Calculated properties

Compound, Symmetry, System, Method, Remark, Result
Cd1 S1 Se2 Zn2, "Cm, monoclinic", -, GGA-PBEsol, -, calculated band-gap energy 1.00 eV
wolframite-type NiMoO4, -, "-3% biaxial strain parallel to (001), zero out-of-plane strain", GGA-PBEsol, not the ground state, lowest optical phonon frequency at Γ (imaginary shown as negative) 125.8 cm^-1
Ag1 Cu1 Si2 Sr1, "I-4m2, tetragonal", -, GGA-PBEsol, -, formation energy per atom -0.35 eV per atom
MgPd2In3, P6/mmm, -, HSE, -, lowest optical phonon frequency at Γ (imaginary shown as negative) -55.55 cm^-1
Li1 Lu1 Ni1 Sn1, "F-43m, cubic", "biaxial ε∥ = +1%, (001) plane", HSE, without LO-TO splitting, maximum zone-center phonon frequency (no LO-TO splitting) 376 cm^-1
C1 Nb2, "P-3m1, trigonal", -, PBEsol+DMFT, -, maximum PM-phase persistent d-shell moment 0.076 Bohr magnetons; maximum equal-time d-shell moment 1.683 Bohr magnetons; quasiparticle mass enhancement factor m*/mb 1.077
Ba3 Hf1 O9 Ti1 Zr1, "P3m1, trigonal", "biaxial ε∥ = -1%, (0001) plane", r²SCAN, -, lowest optical phonon frequency at Γ (imaginary shown as negative) 89.54 cm^-1
In2Al4P3As3, P3m1, +1% biaxial strain in the (0001) plane, r²SCAN, -, calculated lowest direct band-gap energy E_dir 1.416 eV
Li5 P1 Te1, "P4/mmm, tetragonal", -, HSE, doubtful: it includes the strain energy of another functional's geometry, formation energy per atom -0.86 eV per atom
In1 Li1 Pt1 Zr1, "F-43m, cubic", "biaxial ε∥ = +1%, (001) plane", vdW-DF3-opt2, -, calculated band-gap energy 1.07 eV
Ca2 Cu1 Pt3, "R-3m, rhombohedral", -, GGA-PBEsol, -, density of electronic states g(E) within roughly 0.4 eV on either side of the Fermi level 0.502 states/eV per atom
Ag1 P1 Si1, "R3m, rhombohedral", -, r²SCAN+D4, -, volume per atom 20.3 Å³ per atom